{"compound": "Ru(0001)/ScPO₄(100) (zircon type) stack", "method": "r2SCAN+rVV10", "equilibrium interface separation d_eq [Å]": 2.05}
{"compound": "Rb₂PtCl₆(110)/Cs₂PtCl₆(110) stack, fit 2", "method": "r2SCAN+rVV10 with HSE06 band edges", "valence band offset E_v(Rb₂PtCl₆) − E_v(Cs₂PtCl₆) [eV]": 0.0690, "conduction band offset E_c(Rb₂PtCl₆) − E_c(Cs₂PtCl₆) [eV]": -0.0704}
{"compound": "TiSi(001)/In₂Si₂O₇(110)", "method": "r2SCAN+rVV10", "remark": "this method failed a lab check: work of separation", "ideal work of separation [J m⁻²]": 1.80}
{"compound": "Nb₂C(100)/BaSnF₆(11-20), fit 2", "method": "r2SCAN+rVV10", "remark": "this method failed a lab check: work of separation", "ideal work of separation [J m⁻²]": 2.70}
{"compound": "ZrSi₂(010)/NaCl(100) interface", "method": "r2SCAN+rVV10 with HSE06 band edges", "remark": "this method failed a lab check: a barrier's change between two metals on one substrate", "electron barrier height [eV]": 1.46, "hole barrier height [eV]": 5.23}
{"compound": "CeO₂(110)/CuAlSe₂(110)", "method": "r2SCAN+rVV10", "ideal work of separation [J m⁻²]": 1.76, "minimum interfacial distance [Å]": 1.75, "interface dipole [eV]": -1.90}
{"compound": "Ta2Be", "space_group": "I4/mcm", "method": "r2SCAN meta-GGA", "G [GPa]": 130, "E [GPa]": 320}
{"compound": "TaIr₃(100)/MgO(100) interface", "method": "r2SCAN+rVV10 with HSE06 band edges", "remark": "this method failed a lab check: a barrier's change between two metals on one substrate", "electron barrier height [eV]": 2.80, "hole barrier height [eV]": 3.89}
{"compound": "CaI₂(0001)/Mg₂Si(111) stack", "method": "r2SCAN+rVV10 with HSE06 band edges", "valence band offset E_v(CaI₂) − E_v(Mg₂Si) [eV]": -3.76, "conduction band offset E_c(CaI₂) − E_c(Mg₂Si) [eV]": -0.0191}
{"compound": "SrSiO₃(10-1)/Ba₃As₁₄(001) stack", "method": "r2SCAN+rVV10 with HSE06 band edges", "valence band offset E_v(SrSiO₃) − E_v(Ba₃As₁₄) [eV]": -2.53, "conduction band offset E_c(SrSiO₃) − E_c(Ba₃As₁₄) [eV]": 2.17}
{"compound": "cubic CdS(100)/orthorhombic CsPbBr₃(010)", "method": "r2SCAN+rVV10", "ideal work of separation [J m⁻²]": 0.623, "minimum interfacial distance [Å]": 2.76, "interface dipole [eV]": -0.559}
{"compound": "Mo0.75W0.25Te2 on MoSe2", "method": "r2SCAN+rVV10 with HSE06 band edges", "conduction band offset E_c(Mo₀.₇₅W₀.₂₅Te₂) − E_c(MoSe₂) [eV]": 0.101}